First-principles data

With DD-RSH-CAM, we obtain for substitutional lead on the niobium site (Pb_Nb) in zeta-niobia a distance from the Pb atom to its nearest neighbour, O (charge -3) of 2.26 Å and a displacement of the Pb atom from the lattice site (charge -3) of 0.31 Å.